## Ta<sub>2</sub>W<sub>3</sub> (space group P4/mmm), Ti<sub>W</sub> center (site 3 of 4), 1/24 substitution
DFT-r2SCAN results
mean density of states in a window of roughly ±0.4 eV centred on E<sub>F</sub>: 0.650 states/eV per atom

## Y6SbTe3S2 (space group C2/m), neutral Y interstitial, 36-atom cell
DFT-r2SCAN results
max. displacement of host atoms: 1.343 Å

## AgCd<sub>2</sub>GaSe<sub>4</sub>(100) slab (space group I-42m), 12.0 Å thick layer
HISS results
VBM depth below vacuum: 6.83 eV

## Fe<sub>5</sub>Pt<sub>3</sub>Pd<sub>2</sub> (space group P4/mmm)
DFT-PBEsol results
atomic volume: 13.3 Å³/atom

## SmCuO<sub>2</sub> (space group R-3m)
DFT-HSE06 results
calculated E<sub>g</sub>: 0.00 eV

## SrMgGe3 (space group Cmcm), (001) surface, 8.1 Å film
DFT-r2SCAN results
mean density of states in a window of roughly ±0.2 eV centred on E<sub>F</sub>: 0.413 states/eV per atom

## Y2ScCu3 (space group P4/mmm), (101) surface, 12.7 Å film
HISS results
mean density of states in a window of roughly ±0.2 eV centred on E<sub>F</sub>: 0.505 states/eV per atom

## MnMoP<sub>2</sub>(11-20) slab (space group P6<sub>3</sub>/mmc), 6.4 Å thick layer
DFT-r2SCAN results
remark: doubtful: the cell isn't fully relaxed
total magnetic moment per atom: 0.75 μB/atom

## WP<sub>4</sub> (space group C2/c)
PET-MAD-S 1.6 (machine-learned potential) results
G<sub>VRH</sub>: 100.7 GPa
isotropic Young's modulus in the Voigt–Reuss–Hill (VRH) scheme: 243.7 GPa
Poisson's ratio (Voigt–Reuss–Hill average): 0.209
longitudinal wave velocity of the polycrystalline aggregate: 6.611 km/s
transverse wave speed c<sub>T</sub> in a polycrystalline solid: 4.008 km/s
elastic Debye temperature θ<sub>D</sub>: 520.1 K

## Mg4Bi3 (space group I-43d)
BLYP results
mean density of states in a window of roughly ±0.4 eV centred on E<sub>F</sub>: 0.514 states/eV per atom

## ZnCdSn<sub>2</sub>Sb<sub>4</sub> (space group I-4)
DFT-PBEsol results
bulk modulus K: 45 GPa

## ZnMoO<sub>4</sub> (zinc molybdenum oxide) (space group C2/m), Cl<sub>O</sub> center (site 3 of 5), 1/16 substitution
DFT-PBEsol results
substitution energy: 2.92 eV

## Nb2CN (space group P-6m2), O substituting for N (site 2 of 2), 1 in 12
DFT-r2SCAN results
mean density of states in a window of roughly ±0.4 eV centred on E<sub>F</sub>: 0.426 states/eV per atom

## Nd2Cu2Cd (space group Cmmm), (110) surface, 4.0 Å film
MACE-MPA-0 (machine-learned potential) results
E<sub>surf</sub>: 0.97 J/m²

## Sc<sub>3</sub>NiZn<sub>2</sub> (space group Cmmm)
PET-OMat-S (machine-learned potential) results
G<sub>VRH</sub>: 40.72 GPa
isotropic Young's modulus in the Voigt–Reuss–Hill (VRH) scheme: 104.5 GPa
Poisson's ratio (Voigt–Reuss–Hill average): 0.283
longitudinal wave velocity of the polycrystalline aggregate: 5.159 km/s
transverse wave speed c<sub>T</sub> in a polycrystalline solid: 2.836 km/s
elastic Debye temperature θ<sub>D</sub>: 360.9 K

## LiH<sub>3</sub>N<sub>3</sub>C<sub>3</sub>O<sub>3</sub>Cl (space group R3m), Va<sub>H</sub><sup>0</sup> center, 28 atoms/cell
vdW-DF2 results
total spin magnetic moment of the cell: 1 μ_B
largest local spin magnetic moment μ<sub>spin</sub>: 0.508 μ_B